DFT results

Crystal & System & Functional & Remark & Nuclear quadrupole coupling constant C_Q of ²H [MHz] & Asymmetry parameter η of the electric field gradient tensor \\
\hline
amorphous In-Ga-Zn oxide (In:Ga:Zn = 1:1:2) & H atom (neighbours Ga at 1.57 Å (which has 3 O), Zn at 2.10 Å (3 O); nearest O at 2.36 and 2.58 Å) at an O vacancy holding two H (charge 0; as two H on metals; the missing O was bonded to 1 In, 1 Ga and 2 Zn; nearest metals In at 1.9 Å, Zn at 2.4 Å, Zn at 2.4 Å, Ga at 2.7 Å and Zn at 3.4 Å) & HSE06 on r2SCAN geometries & such values missed their lab check, which had only other elements; a learned potential made the glass; includes a lasting rearrangement of the glass & 0.067 & 0.16 \\